Simulation summary

gas-phase ion-pair formation e⁻ + ZnMe(GeH3) → Zn(GeH3)⁺ + CH3⁻ + e⁻
functional: r²SCAN-D4//ωB97X-D3(BJ)
remark: not checked against measurements
thermodynamic energy threshold E_thr at 0 K: 9.96 eV

rutile TiO2 (P42/mnm), Hf on Ti's site, with the pure elements as reservoirs
functional: HSE06
remark: a hybrid suits this metal reservoir poorly; not checked against measurements
formation energy for EF in the middle of the band gap: -0.99 eV
q minimizing the formation energy E_f(q) at EF = Eg/2 above the VBM: 0.00 e
formation energy (charge 0, Fermi level at VBM): -0.99 eV

hydroxylated α-cristobalite SiO2(101) (4.9 OH/nm², single silanols), etch step (*O)2SiF2 + H2(g) → (*O)SiHF2 + *OH (H2 breaking the Si-O back bond; once the site has reacted with 1 HF), A_cell = 1.63 nm²
functional: HSE06-D3(BJ)//r²SCAN+rVV10 with a ωB97M-V cluster correction
remark: not checked against measurements
reactant adsorption energy (negative if bound): -0.10 eV
reaction energy ΔEr (product relative to isolated reactants): 0.91 eV

amorphous InGaZnO4 of low density (4.75 g/cm³), Zn atom (bonded to 4 O; 3.98 Å from the defect) at an O vacancy holding one H (charge +1; as H on metal; the missing O was bonded to 2 In and 1 Ga; nearest metals Ga at 1.8 Å, In at 2.3 Å, In at 2.7 Å, Zn at 3.2 Å and In at 3.5 Å)
functional: LAK on r²SCAN geometries
remark: such values missed their lab check; a learned potential made the glass
QCC C_Q for Zn-67: 30.8 MHz

vacant O site near the interface of orthorhombic-phase Hf0.5Zr0.5O2(100) on amorphous SiO2, interface 1 + 1.8 Å into o-Hf0.5Zr0.5O2, 2 hafnium + 1 zirconium neighbours
functional: r²SCAN
remark: one site in one model; a metastable level in HSE06; the same calculation in HSE06 missed its lab check
Fermi energy, from the orthorhombic Hf0.5Zr0.5O2 VBM, at which charge states +1 and 0 are equally stable: 3.32 eV
Fermi energy, from the orthorhombic Hf0.5Zr0.5O2 VBM, at which charge states 0 and -1 are equally stable: 4.43 eV
Fermi energy, from the orthorhombic Hf0.5Zr0.5O2 VBM, at which charge states -1 and -2 are equally stable: 4.23 eV

adsorbed CHC(O)CF2O on Cu(111)
functional: RPBE//rev-vdW-DF2
remark: the same calculation in rev-vdW-DF2 missed its lab check
E_form using CH4, H2O, HF and H2 gases as references: 8.03 eV

baddeleyite (ZrO2), H interstitial defect next to a Hf atom occupying a Zr lattice site, charge -1, C1 symmetry, local vibrational mode: the 3rd highest of 3
functional: r²SCAN
vibrational frequency in the harmonic approximation: 968 cm^-1

wurtzite-type Al0.75Sc0.25N with lanthanum substituted on 16.7% of the cation sites, film orientation (0001), +2% biaxial strain, single quasi-random Al28Sc12La8N48 supercell, mono-domain
functional: r²SCAN
remark: the same calculation in r2SCAN+rVV10 missed its lab check
effective thin-film piezoelectric coefficient d33,f (substrate-clamped, along the surface normal): 13.20 pm/V

Si2N2O (amorphous), reaction Si-O + HBr → Si-Br + H-O of one molecule with one Si-O bond, local geometry of one site picked for low-energy transition and final states: 1.63 Å bond from the attacked Si (3 O and 1 N ligands) to the leaving O (bound to 2 Si, 120° apart)
functional: PBE0-D3(BJ) on r²SCAN+rVV10 geometries
remark: a learned potential made the glass; the attacked bond doesn't fully break
calculated gamma-point energy gap of the simulation cell at the TS geometry: 5.57 eV
calculated band gap Eg of the simulation cell (Γ point, product): 5.98 eV

Hf0.5Zr0.5O2/SiO2 on Si(001), model's 3 O atoms bonded to one Hf and one Si in the amorphous SiO2 on the channel's upper face in a stack
functional: PBEsol on HSE06 geometries
remark: atoms' shifts narrowly missed their lab check; one small model of the interface
average initial-state O 1s core-level shift relative to the mean binding energy inside the amorphous SiO2 on the top surface of the channel: -0.44 eV
minimum initial-state O 1s BE shift vs. the mean BE inside a-SiO2 on the channel's top face: -0.72 eV
highest O 1s binding energy shift neglecting final-state effects, measured from the average line inside the amorphous SiO2 atop the channel: -0.18 eV

SiH2Br2 adsorbed on Si/Ti-terminated C54-TiSi2(131) (axes a < b < c)
functional: detailed balance with unit sticking on rev-vdW-DF2
remark: this method missed its lab check on binding energies; an adsorbate has partly split; some starts fell apart, so it may be short-lived
log10(kd/s⁻¹) for desorption at 200 °C: -4.0
log10(kd/s⁻¹) for desorption at 300 °C: -0.4
log10(kd/s⁻¹) for desorption at 400 °C: 2.1

isolated K⁰–Rb⁰ atom pair, Φ = V/VC, with VC the bare-nucleus Coulomb repulsion, lowest electronic state found
functional: scalar-relativistic r²SCAN
remark: not checked against measurements
φ(r = 0.25 Å): 0.191
φ(r = 0.3 Å): 0.150
φ(r = 0.35 Å): 0.121
φ(r = 0.4 Å): 0.0996
φ(r = 0.45 Å): 0.0796
φ(r = 0.5 Å): 0.0643

formation of [Hg(C2H3N3)(OH)(H2O)]⁺ from [Hg(H2O)6]²⁺ and C2H2N3⁻ with release of 4 H2O in aqueous solution, ligand, in any protonation state: 1,2,4-triazole
functional: r²SCAN-D4/SMD//B3LYP-D4 with no outer waters
remark: the same calculation in ωB97M-V/SMD missed its lab check; the method's mean absolute error on like measurements is 8.8 log units
lg K for complex formation at 25 °C: 23.2

HfSiO4 (amorphous), one He atom, at the bottleneck of one simulation cell, within a ring of 4 Hf, 2 Si and 6 O, centered 2 Å from the nearest atom of the unperturbed glass, shortest contact He···O 2.29 Å
functional: r²SCAN on r²SCAN+rVV10 geometries
remark: not checked against measurements; a learned potential made the glass
permeation energy barrier ΔE_perm (top of the easiest pathway through the glass, with the free gas as zero): 0.35 eV
migration barrier from the lowest-energy site to the highest saddle point on the most favorable path through the glass: 0.37 eV

Mo-terminated A15 Mo3Si(001) / 4 atomic planes of hcp Ru(0001) / Mo-terminated A15 Mo3Si(001) junction, films in order from the bottom, supercell of 4/15/4 surface cells, strained ≤ 1.4% to match, close-packed rows of each film at 14° then 14° to those of the film below
functional: r²SCAN + Landauer transport
remark: this method missed its lab check on sharp joins of pure metals; an idealized interface
resistance-area product: 2.34 fΩ m²
⟨R⟩, average electron reflection probability: 65.4 %
G/A (Landauer): 0.2790 ×10¹⁵ S/m²

Au (No. 225), under [110] uniaxial tensile stress
functional: r²SCAN
transverse strain perpendicular to the loading direction and to [001] at 1% tensile strain: -0.1 %
transverse strain perpendicular to the loading direction and to [001] at 2.5% tensile strain: -0.1 %
transverse strain perpendicular to the loading direction and to [001] at 3.1% tensile strain: -0.2 %
transverse strain perpendicular to the loading direction and to [001] at 3.8% tensile strain: -0.2 %
transverse strain perpendicular to the loading direction and to [001] at 4.3% tensile strain: -0.2 %
transverse strain perpendicular to the loading direction and to [001] at 5% tensile strain: -0.2 %